With r2SCAN, from the optical spectrum, we obtain for YZr2N3 in P-3m1 a plasma energy of the free electrons of 6.17 eV.
Calculations on Sr3Sn5O12 in Ia-3d with r2SCAN, from the optical spectrum yield a plasma energy of the free electrons of 1.31 eV.
Calculations on LiNb10O18 in P2_1/c with r2SCAN, from the optical spectrum yield a plasma energy of the free electrons of 1.04 eV.
With r2SCAN, from the optical spectrum, we obtain for Sc2Au2Sn in P4/mbm a plasma energy of the free electrons of 4.14 eV.
With PBEsol, from the optical spectrum, we obtain for La4SbTe2 in I-42d (wavelength: 633, thickness: 10) a plasma energy of the free electrons of 1.61 eV.
With r2SCAN, from the optical spectrum, we obtain for La4Cu2O in I4/mmm a plasma energy of the free electrons of 3.13 eV.
With r2SCAN, from the optical spectrum, we obtain for Ca3Ru2O7 in Cmc21 a plasma energy of the free electrons of 1.43 eV.
With r2SCAN, from the optical spectrum, we obtain for Bi4AsSe7 in P-3m1 a plasma energy of the free electrons of 1.90 eV.
With r2SCAN, from the optical spectrum, we obtain for sudburyite (PdSb) in P6_3/mmc a plasma energy of the free electrons of 6.85 eV.
With r2SCAN, from the optical spectrum, we obtain for NbTeSe in R3m a plasma energy of the free electrons of 2.51 eV.
With r2SCAN, from the optical spectrum, we obtain for Ba6Ti7Ta9O42 in P3 (wavelength: 633, thickness: 10) a plasma energy of the free electrons of 1.02 eV.
With r2SCAN, from the optical spectrum, we obtain for Sc5Pt4Ge6 in Immm a plasma energy of the free electrons of 2.23 eV.
Calculations on Zr4SiC3 in P6_3/mmc with r2SCAN, from the optical spectrum yield a plasma energy of the free electrons of 4.22 eV.